We ran r²SCAN+rVV10 on MoCl5 adsorbed on a full inhibitor layer of acetic acid (bound by AcOH → C2H3O2* + ½ H2; 7.2 per nm²), less one molecule per cell, on pristine Pt(111) (1.67 nm² periodic slab model) (remark: the adsorbed precursor is ionized, so this holds only at about one per cell) and found that its closest Cl···H contact, Cl of the molecule to H of an inhibitor is 2.61 Å, its precursor Mo height relative to the top of the undisturbed layer (highest heavy atom) is 3.0 Å and its adsorbate net charge from Bader analysis is -0.74 e. We ran r²SCAN+rVV10 on HfCl4 adsorbed on a full inhibitor layer of 1,3-dimethylimidazol-2-ylidene (bound by IMe → C5H7N2* + ½ H2; 3.8 per nm²) on pristine Ru(0001) (1.57 nm² periodic slab model) and found that its closest Cl···H contact, Cl of the molecule to H of an inhibitor is 2.70 Å, its precursor Hf height relative to the top of the undisturbed layer (highest heavy atom) is 3.2 Å and its adsorbate net charge from Bader analysis is -0.24 e. When MoCl5 adsorbed on a full inhibitor layer of phenol (bound by phenol → C6H5O* + ½ H2; 2.6 per nm²) on pristine Mo(110) (1.54 nm² periodic slab model) is calculated with r²SCAN+rVV10 (remark: the adsorbed precursor is ionized, so this holds only at about one per cell), the closest Cl···H contact, Cl of the molecule to H of an inhibitor is 2.45 Å, the precursor Mo height relative to the top of the undisturbed layer (highest heavy atom) is 3.6 Å and the adsorbate net charge from Bader analysis is -0.79 e. We ran r²SCAN+rVV10 on MoCl5 adsorbed on a full inhibitor layer of butyltrihydroxysilane (bound by Si(nBu)(OH)3 → SiC4H11O3* + ½ H2; 5.4 per nm²), less one molecule per cell, on pristine W(110) (1.48 nm² periodic slab model) (remark: the adsorbed precursor is ionized, so this holds only at about one per cell; the reference layer relaxed to a lower form) and found that its closest Cl···H contact, Cl of the molecule to H of an inhibitor is 2.11 Å, its precursor Mo height relative to the top of the undisturbed layer (highest heavy atom) is -0.2 Å and its adsorbate net charge from Bader analysis is -1.02 e. When HfCl4 adsorbed on a full inhibitor layer of butanethiol (bound by BuSH + OH* → C4H9S* + H2O; 5.6 per nm²), less one molecule per cell, on Cu2O(100) with 5.6 bridging OH per nm² (a model of copper's native oxide) (1.43 nm² cell) is calculated with r²SCAN+rVV10, the closest Cl···H contact, Cl of the molecule to H of an inhibitor is 2.87 Å, the precursor Hf height relative to the top of the undisturbed layer (highest heavy atom) is 2.2 Å and the adsorbate net charge from Bader analysis is 0.01 e. When MoCl5 adsorbed on a full inhibitor layer of (dimethylamino)trimethylsilane (bound by SiMe3(NMe2) + H* → SiC3H9* + C2H7N; 2.7 per nm²) on a-WO3 with 4.1 OH/nm² (W native oxide model) (1.46 nm² periodic slab model) is calculated with r²SCAN+rVV10 (remark: one patch of a glass that a learned potential made), the closest Cl···H contact, Cl of the molecule to H of an inhibitor is 2.70 Å, the precursor Mo height relative to the top of the undisturbed layer (highest heavy atom) is 1.4 Å and the adsorbate net charge from Bader analysis is -0.02 e. We ran r²SCAN+rVV10 on MoCl5 adsorbed on a full inhibitor layer of butylphosphonic acid (bound by BuPO3H2 → PC4H10O3* + H*; 3.8 per nm²) on bare C54-phase TiSi2(001) (1.57 nm² periodic slab model) (remark: the adsorbed precursor is ionized, so this holds only at about one per cell; the slab has a lower form) and found that its closest Cl···H contact, Cl of the molecule to H of an inhibitor is 2.04 Å, its precursor Mo height relative to the top of the undisturbed layer (highest heavy atom) is -1.0 Å and its adsorbate net charge from Bader analysis is -0.82 e. When MoO2Cl2 adsorbed on a full inhibitor layer of aniline (bound by aniline + OH* → C6H6N* + H2O; 2.7 per nm²) on a-TiO2 with an OH site density of 4.1 sites/nm² (1.46 nm² periodic slab model) is calculated with r²SCAN+rVV10 (remark: one patch of a glass that a learned potential made), the closest Cl···H contact, Cl of the molecule to H of an inhibitor is 2.58 Å, the closest Mo···N contact, Mo of the molecule to N of an inhibitor is 2.19 Å, the d(O_ads–Ti_surf), shortest is 2.01 Å, the precursor Mo height relative to the top of the undisturbed layer (highest heavy atom) is -2.0 Å and the adsorbate net charge from Bader analysis is -0.20 e. We ran r²SCAN+rVV10 on MoCl5 adsorbed on a full inhibitor layer of bis(dimethylamino)dimethylsilane (bound by SiMe2(NMe2)2 + H* → SiC4H12N* + C2H7N; 2.3 per nm²) on hydroxylated monoclinic ZrO2(-111) with 4.5 bridging OH nm⁻² (1.33 nm² periodic slab model) (remark: the reference layer relaxed to a lower form) and found that its closest Cl···H contact, Cl of the molecule to H of an inhibitor is 2.81 Å, its precursor Mo height relative to the top of the undisturbed layer (highest heavy atom) is 2.8 Å and its adsorbate net charge from Bader analysis is -0.09 e. When TiCl4 adsorbed on a full inhibitor layer of aniline (bound by aniline → C6H6N* + ½ H2; 4.5 per nm²) on clean TiN (100) facet (1.78 nm² periodic slab model) is calculated with r²SCAN+rVV10 (remark: its electronic state is in doubt; the adsorbed precursor has a lower state, perhaps behind a barrier), the closest Cl···H contact, Cl of the molecule to H of an inhibitor is 2.89 Å, the precursor Ti height relative to the top of the undisturbed layer (highest heavy atom) is 3.5 Å and the adsorbate net charge from Bader analysis is -0.25 e. When MoCl5 adsorbed on a full inhibitor layer of pivalic acid (bound by tBuCOOH + NH2* → C5H9O2* + NH3; 3.4 per nm²) on a-Si3N4 slab terminated by NH2 (4.3 nm⁻²) and NH (4.3 nm⁻²) (1.16 nm² periodic slab model) is calculated with r²SCAN+rVV10 (remark: one patch of a glass that a learned potential made; the slab has a lower form), the closest Cl···H contact, Cl of the molecule to H of an inhibitor is 2.91 Å, the precursor Mo height relative to the top of the undisturbed layer (highest heavy atom) is 2.3 Å and the adsorbate net charge from Bader analysis is -0.20 e. We ran r²SCAN+rVV10 on MoCl5 adsorbed on a full inhibitor layer of butylphosphonic acid (bound by BuPO3H2 + OH* → PC4H10O3* + H2O; 4.7 per nm²), less one molecule per cell, on a-Ta2O5 with an OH site density of 4.7 sites/nm² (1.27 nm² periodic slab model) (remark: one patch of a glass that a learned potential made; the reference layer relaxed to a lower form; the slab has a lower form) and found that its closest Cl···H contact, Cl of the molecule to H of an inhibitor is 2.08 Å, its closest Mo···O contact, Mo of the molecule to O of an inhibitor is 2.07 Å, its precursor Mo height relative to the top of the undisturbed layer (highest heavy atom) is -1.7 Å and its adsorbate net charge from Bader analysis is -0.16 e. When MoCl5 adsorbed on a full inhibitor layer of aniline (bound by aniline → C6H6N* + ½ H2; 4.3 per nm²) on bare NiAl(110) (0.92 nm² cell) is calculated with r²SCAN+rVV10 (remark: the adsorbed precursor is ionized, so this holds only at about one per cell), the closest Cl···H contact, Cl of the molecule to H of an inhibitor is 2.73 Å, the precursor Mo height relative to the top of the undisturbed layer (highest heavy atom) is 2.2 Å and the adsorbate net charge from Bader analysis is -0.53 e.